Computed values

Formula, Symmetry, System, Method, Remark, Result
CsLiCdF6, "P312, no. 149", -, GGA-PBEsol, -, bulk modulus B 23 GPa
MoFe2Rh, "I4/mmm, no. 139", -, MACE-MPA-0 (machine-learned potential), -, lowest q = 0 optical phonon frequency ν_opt (minus sign if imaginary) 120.5 1/cm
Sc4C3, "I-43d, no. 220", -, B3LYP, -, calculated bandgap energy 1.58 eV
Co2HfSi2, "I4/mmm, no. 139", -, vdW-DF3-opt2, -, V/N 13.1 Å3/atom
HfTaPt10, "C2/m, no. 12", -2% (001) biaxial strain, HSE06, -, V/N 15.4 Å3/atom
Cd2ZnS3, "P3m1, no. 156", -, HSE06, without LO-TO splitting, ω_max(Γ) 325 1/cm
Sc6Cr2InS3, "C2/m, no. 12", -, GGA-PBEsol, not the ground state, calculated bandgap energy 0.00 eV
LuCuOS, "R-3m, no. 166", -, GGA-PBEsol, -, V/N 14.4 Å3/atom